NbTaC(11-20) surface [No. 156], 7.8 Å thin film | PBE | N(E) within ~0.2 eV of EF 0.631 states/eV per atom
NiCo3B2(110) surface [No. 42], 7.2 Å thin film | PBE | N(E) within ~0.2 eV of EF 1.092 states/eV per atom | DOS spin polarization near EF -56.17 % | highest spin magnetic moment among all atomic sites 1.584 μB
BiIn2Ag3O6(010) surface [No. 12], 5.1 Å thin film | vdW-DF-cx | ionization potential (IP) 4.83 eV
4H-zinc sulfide, aluminum atom occupying a zinc lattice site (site 2 of 2), 1-in-16 doping, with +1.6% equibiaxial strain parallel to (0001) | LDA (remark: doubtful: it includes the strain energy of another functional's geometry) | substitution energy 0.90 eV